Computed values

Within transition-state theory on rev-vdW-DF2//r²SCAN+rVV10, the reaction O-H* + HfCl4 → O-HfCl3* + HCl at a full inhibitor layer of butanethiol (bound by BuSH + NH2* → C4H9S* + NH3; 3.8 per nm²), less one molecule per cell, on aminated monoclinic HfO<sub>2</sub>(001) with 3.8 × 10¹⁴ cm⁻² bridging NH<sub>2</sub> and 3.8 × 10¹⁴ cm⁻² bridging OH (1.06 nm² cell, gas at 10 Pa) (remark: not checked against measurements; no saddle was found; the products lie above the transition state; the slab has a lower form; with estimated vibrations) is found to have a common logarithm of the net per-site reaction rate in s⁻¹ at 150 °C, competition from other reactions ignored of -2.3, a common logarithm of the net per-site reaction rate in s⁻¹ at 250 °C, competition from other reactions ignored of 1.3 and a common logarithm of the net per-site reaction rate in s⁻¹ at 350 °C, competition from other reactions ignored of 3.5.